With optB88-vdW//r²SCAN+rVV10, we obtain for HfCl4 adsorbed on a full inhibitor layer of pyridine (bound by pyridine → C5H4N* + ½ H2; 4.7 per nm²) on clean (110) facet of W (1.48 nm² cell) (remark: not checked against measurements; the inhibitors move aside, over an unknown barrier) a molecular adsorption energy (negative if bound) of -0.83 eV.

Calculations on bis(ethylcyclopentadienyl)ruthenium adsorbed on a full inhibitor layer of (dimethylamino)trimethylsilane (bound by SiMe3(NMe2) → SiC3H9* + C2H6N*; 0.8 per nm²) on unpassivated a-HfO₂ slab without adsorbates (1.19 nm² cell) with HSE06-D3(BJ)//r²SCAN+rVV10 (remark: not checked against measurements; one patch of a glass that a learned potential made) yield a molecular adsorption energy (negative if bound) of -1.35 eV.

Calculations on tricarbonyl(2,3-dimethylbutadiene)ruthenium adsorbed on H-terminated Ru(0001) with one H atom in every fcc hollow (1.01 nm² cell) with optB88-vdW//r²SCAN+rVV10 (remark: not checked against measurements) yield a molecular adsorption energy (negative if bound) of -0.73 eV.

With rev-vdW-DF2//r²SCAN+rVV10, we obtain for (ethylcyclopentadienyl)(pyrrolyl)ruthenium adsorbed on a full inhibitor layer of acetylacetone (enol) (bound by Hacac → C5H7O2* + ½ H2; 3.4 per nm²), less one molecule per cell, on bare TiN(100) (1.78 nm² cell) (remark: not checked against measurements) a molecular adsorption energy (negative if bound) of -0.58 eV.

Calculations on H2 adsorbed on amorphous SiO₂ with 4.1 OH/nm² after O-H* + Ru(cymene)(chd) → O-Ru(cymene)(chd·H)* (1.45 nm² cell) with HSE06-D3(BJ)//r²SCAN+rVV10 (remark: not checked against measurements; one patch of a glass that a learned potential made; the precursor's own reaction is doubtful; the slab has a lower form) yield a molecular adsorption energy (negative if bound) of -0.16 eV.

With optB88-vdW//r²SCAN+rVV10, we obtain for bis(ethylcyclopentadienyl)ruthenium adsorbed on a full inhibitor layer of imidazole (bound by imidazole → C3H3N2* + ½ H2; 6.1 per nm²), less one molecule per cell, on bare Cu(111) (1.48 nm² cell) (remark: not checked against measurements) a molecular adsorption energy (negative if bound) of -0.87 eV.